First-principles data

We ran r2SCAN meta-GGA on CdCN2 (cadmium cyanamide) [I-42d] and found that its formation energy is 0.04 eV per atom.
When HfCu2P2 [P-3m1] is calculated with r2SCAN meta-GGA, the formation energy is -0.71 eV per atom.
We ran r2SCAN meta-GGA on La3Ca3Ge4 [Amm2] and found that its formation energy is -0.84 eV per atom.
We ran HSE06 hybrid DFT on Ca2SnO4 (calcium orthostannate) [Pbam] and found that its formation energy is -2.53 eV per atom.
When Sc5Sb4Te [Immm] is calculated with r2SCAN+rVV10, the formation energy is -1.19 eV per atom.
When Bi8HgCd7Se20 [P3m1] (no spin) is calculated with r2SCAN+rVV10, the formation energy is -0.52 eV per atom.
When AuY5Te4 [I4/m] is calculated with r2SCAN meta-GGA, the formation energy is -1.45 eV per atom.
In the lab, YP (Fm-3m) shows a formation enthalpy of -73.7 kcal/mol (NaCl type). When rock-salt YP [Fm-3m] is calculated with r2SCAN+rVV10, the formation energy is -1.89 eV per atom.
We ran r2SCAN meta-GGA on Sn4Co3 [C2/m] and found that its formation energy is 0.07 eV per atom.
We ran HSE06 hybrid DFT on Tl2CaP2 [P63/mmc] and found that its formation energy is -0.40 eV per atom.
We ran r2SCAN+rVV10 on CaAs [P-62m] and found that its formation energy is -1.29 eV per atom.
We ran HSE06 hybrid DFT on Mg5VO6 [C2/m] and found that its formation energy is -2.74 eV per atom.